α-quartz SiO2 (space group P3_221), nearest-neighbor P_Si–Ge_Si pair, charge state +1 by r2SCAN (remark: such values missed their lab check) -> initial-state O 1s BE shift vs. pristine bulk (one atom, 2.9 Å from defect center) 1.20 eV, initial-state Si 2p BE shift vs. pristine bulk (one atom, 3.4 Å from defect center) 1.31 eV, initial-state Si 2p BE shift vs. pristine bulk (one atom, 3.5 Å from defect center) 0.71 eV, initial-state Si 2p ΔBE referenced to the defect-free host (1 atom, distance to defect center 3.8 Å, algebraic minimum over 2 nonequivalent sites at that distance) 0.69 eV, Si 2p BE(defective) − BE(pristine), initial state only, single atom, higher-valued of 2 kinds of site at 3.8 Å from the defect centre 1.29 eV, initial-state Si 2p BE shift vs. pristine bulk (one atom, 4.1 Å from defect center) 1.27 eV
HfZrO4 (space group Pc), nearest-neighbor Al_Zr–Al_Zr pair, ferroelectric orthorhombic phase with alternating (001) planes of Hf and Zr, q = -2 by r2SCAN (remark: such values missed their lab check) -> O 1s BE(defective) − BE(pristine), initial state only, single atom, higher-valued of 2 kinds of site at 2.8 Å from the defect centre -0.32 eV, initial-state O 1s BE shift vs. pristine bulk (one atom, 2.9 Å from defect center) -0.57 eV, initial-state O 1s BE shift vs. pristine bulk (one atom, 3.2 Å from defect center) -0.39 eV, initial-state O 1s BE shift vs. pristine bulk (one atom, 3.5 Å from defect center) -0.24 eV, initial-state O 1s ΔBE referenced to the defect-free host (1 atom, distance to defect center 3.7 Å, algebraic minimum over 2 nonequivalent sites at that distance) -0.50 eV, O 1s BE(defective) − BE(pristine), initial state only, single atom, higher-valued of 2 kinds of site at 3.7 Å from the defect centre -0.44 eV
InGaZnO4 (space group P2/m), nearest-neighbor V_Zn–Si_Ga pair, Ga/Zn row ordering, q = -1 by r2SCAN (remark: such values missed their lab check) -> O 1s BE(defective) − BE(pristine), initial state only, single atom, higher-valued of 2 kinds of site at 3.2 Å from the defect centre -0.10 eV, initial-state O 1s BE shift vs. pristine bulk (one atom, 3.6 Å from defect center) -1.20 eV
monoclinic HfO2 (space group P21/c), Br on O's site, charge +1, on the O site with 3 Hf at 2.04 to 2.14 Å by r2SCAN (remark: such values missed their lab check) -> O 1s BE(defective) − BE(pristine), initial state only, single atom, higher-valued of 2 kinds of site at 4.4 Å from the defect centre 0.60 eV, initial-state O 1s BE shift vs. pristine bulk (one atom, 4.5 Å from defect center) 0.38 eV
alpha-Al2O3 (space group R-3c), Cl on O's site next to N on O's site, charge 0 by r2SCAN (remark: such values missed their lab check) -> initial-state O 1s BE shift vs. pristine bulk (one atom, 2.3 Å from defect center) -0.28 eV, initial-state O 1s ΔBE referenced to the defect-free host (1 atom, distance to defect center 2.4 Å, algebraic minimum over 2 nonequivalent sites at that distance) -0.16 eV, O 1s BE(defective) − BE(pristine), initial state only, single atom, higher-valued of 2 kinds of site at 2.4 Å from the defect centre 0.00 eV, initial-state O 1s ΔBE referenced to the defect-free host (1 atom, distance to defect center 3.0 Å, algebraic minimum over 2 nonequivalent sites at that distance) -0.02 eV, O 1s BE(defective) − BE(pristine), initial state only, single atom, higher-valued of 2 kinds of site at 3.0 Å from the defect centre 0.07 eV, initial-state O 1s BE shift vs. pristine bulk (one atom, 3.2 Å from defect center) -0.10 eV
monoclinic ZrO2 (space group P2_1/c), Bi_Zr, charge state +1 by r2SCAN (remark: such values missed their lab check) -> initial-state O 1s BE shift vs. pristine bulk (one atom, 4.5 Å from defect center) 0.24 eV